We ran r2SCAN on an O atom (bonded to 4 In at 2.07 to 2.44 Å) in a-InGaO (In:Ga = 2:1) (pristine structure from quench run 6) (remark: such values missed their lab check; a learned potential made the glass) and found that its nuclear quadrupole coupling constant C_Q of ¹⁷O is 3.31 MHz and its EFG asymmetry parameter η is 0.70.

We ran r2SCAN+rVV10 on an antiparallel bilayer of MgBr2 on ZrSe2 with its upper layer shifted 5/6 of the cell's long diagonal from AbC CbA stacking (stacking written bottom to top (capitals = anions), both layers on one strained lattice, AbC AcB at 1/3) (remark: not checked against measurements) and found that its stacking energy with respect to AbC AcB is 40.63 meV per unit cell, its vertical separation between the closest atomic planes of neighboring layers is 3.592 Å and its potential step ΔV (upper minus lower vacuum) is 99.2 mV.